[r²SCAN] Cu substituting for Al at the metastable form of the coincidence interface of RuAl(110) with O-terminated α-quartz SiO2(0001), substituting on the most open Al site, one solute atom per 1.26 nm², matched at 10:6 surface cells, rotated by 0°, SiO₂ strained by 1.1% and -1% (remark: not checked against measurements; an idealized interface, with no sites tried inside the SiO2; the partner has distorted; the clean interface may be only metastable; may not be fully relaxed; the host has moments that may be an artifact; the interface was relaxed in a higher electronic state): segregation energy E_seg (zero: solute substituting in bulk RuAl, negative: bound) = -0.04 eV
[r²SCAN] Ru-substituting Cl at the [001] symmetric tilt Σ5 (310) grain boundary in CsCl-type RuAl, on a Ru site at a distance of 0.6 Å from the grain boundary plane, 1 solute atom per 0.84 nm² of boundary (remark: not checked against measurements; the solute relaxes over 1 Å off that site): segregation energy E_seg (zero: solute substituting in bulk RuAl, negative: bound) = -0.72 eV
[r²SCAN] Ru substituting for Al at the coincidence interface of RuAl(110) with N-terminated TiN(111), substituting on the most open Al site, one antisite atom per 1.64 nm², matched at 13:21 surface cells, rotated by 11.3°, TiN strained by 1.7% and -1.2% (remark: not checked against measurements; an idealized interface, with no sites tried inside the TiN): segregation energy E_seg (zero: solute substituting in bulk RuAl, negative: bound) = 0.08 eV
[r²SCAN] substitutional S on Ru sites at the RuAl(110)/3C-SiC(111) interface (Si-terminated SiC), substituting on the most open Ru site, one solute atom per 1.64 nm², matched at 13:20 surface cells, rotated by 16.1°, SiC strained by 0.8% and -1.3% (remark: not checked against measurements; an idealized interface, with no sites tried inside the SiC; the host has moments that may be an artifact; the solute relaxes over 1 Å off that site): segregation energy E_seg (zero: solute substituting in bulk RuAl, negative: bound) = -0.75 eV
[GGA-PBEsol] S substituting for Ru at the coincidence interface of RuAl(110) with Ti(0001), one solute atom per 1.26 nm², matched at 10:18 surface cells, rotated by 5.3°, Ti strained by -2.2% and -4.2% (remark: not checked against measurements; an idealized interface, with no sites tried inside the Ti; the solute relaxes over 1 Å off that site): minimum segregation energy over all sites, relative to a substitutional site in bulk RuAl (negative if bound) = -1.27 eV
[r²SCAN] Ru on the Al site at the coincidence interface between RuAl(110) and Ta-terminated TaN(0001) in the WC structure, substituting on the most open Al site, one antisite atom per 1.51 nm², matched at 6:10 surface cells, rotated by 24.7°, TaN strained by 1.6% and -0.5% (remark: not checked against measurements; an idealized interface, with no sites tried inside the TaN): segregation energy E_seg (zero: solute substituting in bulk RuAl, negative: bound) = 0.00 eV